Simulation summary

[r²SCAN+rVV10] isolated Co adatom on the clean p(2×2) buckled-dimer Si(100) surface (remark: this method missed its lab check on barriers; the search for paths was incomplete; the adatom is metastable, as it's lower once it enters or rearranges the surface; it may sink or react before it hops; it lies within the top layers, so is no ordinary adatom; probably depends on the cell's size; assumes that the spin changes freely along the path): hopping diffusion barrier in the second easiest direction = 0.748 eV